First-principles data

Compound, System, Theory, Remark, Result
O at the asymmetric 52.2° grain boundary (3 -4 0)/(2 -11 10) (Σ75) in CsCl-type RuAl, "lowest arrangement found, 4.5 solute atoms per nm²", LAK + Landauer transport, "the same calculation in r2SCAN missed its lab check on pure metals' clean boundaries; the solute changed the boundary's structure; a lower structure may exist; without spin, though a magnetic state lies lower", specific resistance added to the clean boundary's 0.91 fΩ m²; specific resistance 2.32 fΩ m²; mean electron reflection probability (incident from the (3 -4 0) grain) 75.8 %; mean electron reflection probability (incident from the (2 -11 10) grain) 75.9 %; Landauer conductance per area 0.3271 ×10¹⁵ S/m²
amorphous Si2N2O, "reaction Si-N + NH3 → Si-NH2 + H-N of one molecule with one Si-N bond, at one 1.76 Å bond picked for a low transition state, with the attacked Si bonded to 2 O and 2 N, and the leaving N to 3 Si at angles of 116° and 130° to the bond", PBE0-D3(BJ) on r2SCAN+rVV10 geometries, "barely checked against measurements; a learned potential made the glass; probably about 0.2 eV too low, to judge by coupled cluster on molecules", transition-state energy (relative to the free gas and the empty glass) 0.25 eV; activation barrier (from the molecule's lowest state beside the bond) 0.56 eV
a-InGaZnO4 cooled at a rate of 3 × 10¹² K/s, "Zn atom (bonded to 4 O; 2.85 Å from the defect) at interstitial H (charge +1; as a hydroxyl; nearest metals Zn at 2.5 Å, Zn at 2.6 Å, In at 2.7 Å, Zn at 2.9 Å and Zn at 3.0 Å)", LAK on r2SCAN geometries, such values missed their lab check; a learned potential made the glass, quadrupole coupling C_Q of ⁶⁷Zn 28.2 MHz
β-Si3N4(0001) with 6.0 NH2 and 6.0 NH per nm², "etch step (*N)2GeF2 + H2O(g) → (*N)GeF2(OH) + *NH (H2O breaking the Ge-N back bond; once the site has reacted with 1 HF; Ge in place of the reacting Si atom; the site also has a dative bond to *NH2), 1.50 nm² cell", transition-state theory on RPBE//r2SCAN+rVV10, r2SCAN+rVV10 missed its lab check on barriers; a higher saddle may lie on the way, "log10 of the rate of crossing the barrier in s⁻¹ (from the gas at 1 Torr, per free site, 25 °C) -21.5; log10 of the rate of crossing the barrier in s⁻¹ (from the gas at 1 Torr, per free site, 250 °C) -11.6; log10 of the rate of crossing the barrier in s⁻¹ (from the gas at 1 Torr, per free site, 600 °C) -6.3; log10 of the rate constant of crossing the barrier in s⁻¹ (from the adsorbed state, 25 °C) -13.8; log10 of the rate constant of crossing the barrier in s⁻¹ (from the adsorbed state, 250 °C) -2.6"